DFT results

Within rev-vdW-DF2, 1T-SiTe2 is found to have a magnetization M of 0.0 μB per atom.

Within r²SCAN, Y6Ir2O (P21/c) is found to have a magnetization M of 0.0 μB per atom.

Within r²SCAN, CdGeTeO6 (P312) is found to have a magnetization M of 0.0 μB per atom.

Y3InS6 (R3) was studied in r²SCAN, where its magnetization M equals 0.0 μB per atom.

Within r²SCAN, Hf2In5 (P4/mbm) is found to have a magnetization M of 0.0 μB per atom.

Within r²SCAN, TaCo2B3 (Pnma) is found to have a magnetization M of 0.3 μB per atom.

Within r2SCAN+rVV10, Zr3WN6 (Ia-3) is found to have a magnetization M of 0.0 μB per atom.

TaNbReB4 (Imm2) was studied in r²SCAN (remark: the magnetic order is undecided), where its magnetization M equals 0.0 μB per atom.

Within PBEsol, CoN (F-43m) is found to have a magnetization M of 0.0 μB per atom.

Within r²SCAN, GdBiTe (P4/nmm) is found to have a magnetization M of 0.0 μB per atom.

Within r²SCAN, Hf2RhAu3 (P4mm) is found to have a magnetization M of 0.0 μB per atom.

Within PBEsol, W2AlSi3 (P4mm) is found to have a magnetization M of 0.0 μB per atom.

zinc-blende MgSe (F-43m) was studied in r2SCAN+rVV10, where its magnetization M equals 0.0 μB per atom.

Within r²SCAN, W3B (Cmcm) is found to have a magnetization M of 0.0 μB per atom.

Cu2CdSnSe3S (Cm) was studied in r²SCAN, where its magnetization M equals 0.0 μB per atom.

FeSi-type CoGe was studied in r²SCAN (remark: the magnetic order is undecided), where its magnetization M equals 0.0 μB per atom.

Within r²SCAN, LiLa2OsO6 (P2_1/c) is found to have a magnetization M of 0.0 μB per atom.

Y6Co2In (Immm) was studied in r²SCAN, where its magnetization M equals 0.0 μB per atom.

Ag4Ga (I4/m) was studied in OFR2, where its magnetization M equals 0.0 μB per atom.

LiNbO3-type ZnGeO3 was studied in r2SCAN+rVV10, where its magnetization M equals 0.0 μB per atom.

Within r2SCANh, NaCuSe2 (Pnnm) is found to have a magnetization M of 0.0 μB per atom.

CuPdSbS3 (P212121) was studied in r2SCAN+rVV10, where its magnetization M equals 0.0 μB per atom.

Within r²SCAN, PrSmTe3 (Pnma) (remark: 4f moments left out) is found to have a magnetization M of 0.0 μB per atom.

hexagonal BaAl2O4 (P6_3) was studied in r2SCANh, where its magnetization M equals 0.0 μB per atom.

BiSc3Te2 (Immm) was studied in r2SCAN+D4, where its magnetization M equals 0.0 μB per atom.

La2NiSi (Amm2) was studied in r2SCAN+rVV10, where its magnetization M equals 0.0 μB per atom.

Within r2SCAN+rVV10, ScIn3O6 (R3) is found to have a magnetization M of 0.0 μB per atom.

NbNi5Cu2 (I4/mmm) was studied in r²SCAN, where its magnetization M equals 0.1 μB per atom.

LaHgAl (C2/m) was studied in r²SCAN, where its magnetization M equals 0.0 μB per atom.

Within HSE06, Ca2Hf7O16 (R-3) is found to have a magnetization M of 0.0 μB per atom.

Within optB86b-vdW, TaMoSe2S2 (P-6m2) is found to have a magnetization M of 0.0 μB per atom.

Within vdW-DF3-opt2, 3R-NbSe2 is found to have a magnetization M of 0.0 μB per atom.